{"formula": "rock-salt titanium carbide", "sg": "Fm-3m", "case": "+2% biaxial strain in the (111) plane", "xc": "PET-OMat-S (machine-learned potential)", "frequency of the lowest Γ-point optical mode (negative values denote imaginary frequencies) [cm-1]": 433.8}
{"formula": "ZrTi3O8", "sg": "Cmmm", "case": "+3% shear strain between [100] and [010]", "xc": "PBE0", "computed minimum direct band gap [eV]": 4.529}
{"formula": "CSiO4", "sg": "Imm2", "xc": "DFT (PBEsol)", "computed bandgap energy [eV]": 5.33}
{"formula": "ZrSiC2", "sg": "R3m", "case": "on the lattice of TiSiC2", "xc": "DFT (PBEsol)", "directionally averaged hole effective mass (harmonic mean) [m_e]": 0.657}
{"formula": "Heusler Co2MnSi", "sg": "Fm-3m", "case": "on the lattice of Co2MnGa", "xc": "DFT-LDA", "DOS near EF (about ±0.2 eV) [states/eV per atom]": 0.342, "mean carrier speed at the Fermi energy [10⁵ m/s]": 4.646, "spin polarization near the Fermi level [%]": 75.84, "VRH shear modulus G [GPa]": 108.9, "Young's modulus (Voigt–Reuss–Hill average) [GPa]": 281.3, "C11 [GPa]": 320.6}
{"formula": "Mg3CdZn4O8", "sg": "Pm", "xc": "r2SCAN meta-GGA", "computed minimum direct band gap [eV]": 1.865}
{"formula": "Co3PdB2", "sg": "Fmm2", "case": "+3% uniaxial strain along [001]", "xc": "RPBE", "magnetization M [μ_B/atom]": 0.56}
{"formula": "WHfO4", "sg": "Cmmm", "xc": "DFT (PBE)", "cell volume per atom [Å³ per atom]": 12.2}